The (111) facet of silicon (Si) (film thickness: 15.8 Å, termination: H) was studied in GGA-PBE, where its centre-to-centre vertical distance between the film's highest and lowest atoms other than hydrogen equals 13.35 Å and its closest contact distance among atoms other than hydrogen equals 2.358 Å. lonsdaleite germanium(0001) surface (film thickness: 9.9 Å, termination: H) was studied in r²SCAN, where its centre-to-centre vertical distance between the film's highest and lowest atoms other than hydrogen equals 7.334 Å and its closest contact distance among atoms other than hydrogen equals 2.438 Å. zinc blende Si0.5Ge0.5(110) surface (film thickness: 3.9 Å, termination: H) was studied in GGA-PBEsol, where its centre-to-centre vertical distance between the film's highest and lowest atoms other than hydrogen equals 1.911 Å and its closest contact distance among atoms other than hydrogen equals 2.376 Å.